DFT results

Q: What does DFT-PBEsol give for K$_4$IClBr$_2$ (I$\bar{4}$, no. 82) (under biaxial strain of +0.75% in the (001) plane) (remark: without LO-TO splitting)?
A: The ω$_{max}$(Γ) is 146 cm⁻¹.

Task: estimate the DFT-PBEsol result for lutetium tungsten oxide (LuWO$_4$) (P2/c, no. 13) (remark: without LO-TO splitting).
Answer: ω$_{max}$(Γ) 822 cm⁻¹

Task: estimate the DFT-r2SCAN result for ScAg$_3$As$_2$O$_8$ (C2/m, no. 12) (remark: without LO-TO splitting).
Answer: ω$_{max}$(Γ) 855 cm⁻¹

Q: What does DFT-r2SCAN give for Zn$_3$SeTe$_2$ (P6$_3$mc, no. 186) (remark: without LO-TO splitting)?
A: The ω$_{max}$(Γ) is 230 cm⁻¹.

Q: What does r²SCAN+D3(BJ) give for strontium cadmium iodide (Sr$_2$CdI$_6$) (P$\bar{3}$1m, no. 162) (at 1.5 GPa) (remark: without LO-TO splitting)?
A: The ω$_{max}$(Γ) is 152 cm⁻¹.

Task: estimate the DFT-PBEsol result for W$_2$Ru$_3$Ir$_3$ intermetallic (P$\bar{6}$m2, no. 187) (remark: without LO-TO splitting).
Answer: ω$_{max}$(Γ) 249 cm⁻¹

Q: What does PET-OMat-S (machine-learned potential) give for TiNiPd$_2$ intermetallic (P4/mmm, no. 123) (at 9 GPa) (remark: without LO-TO splitting)?
A: The ω$_{max}$(Γ) is 247 cm⁻¹.

Task: estimate the DFT-r2SCAN result for scandium zirconium phosphide (ScZrP$_2$) (R$\bar{3}$m, no. 166) (remark: without LO-TO splitting).
Answer: ω$_{max}$(Γ) 357 cm⁻¹